DFT results

With revPBE, we obtain for Pd2PtCoSi4 (space group Pm, no. 6) (+1.5% axial strain in the [001] direction) a D(E) averaged from about 0.2 eV below to about 0.2 eV above EF of 0.272 states/eV per atom. Calculations on α-Ge3N4 (biaxial ε∥ = +1%, (0001) plane) with PBEsol+D3(BJ) yield a ⟨ε∞⟩ of 5.020. With MACE-MPA-0 (machine-learned potential), we obtain for Ga2V (space group P6_422, no. 181) (remark: doubtful: the cell is unstable against strain in DFT) an elastic modulus C44 of 24.03 GPa, a ν (Hill average) of 0.343, a longitudinal wave speed cL in a polycrystal of 5.083 km s⁻¹, a polycrystalline transverse sound velocity of 2.487 km s⁻¹ and a Debye temperature from elastic constants of 336.9 K. Calculations on ReMo2TiS8 (space group P3m1, no. 156) with RPBE yield a theoretical Eg of 0.0 eV.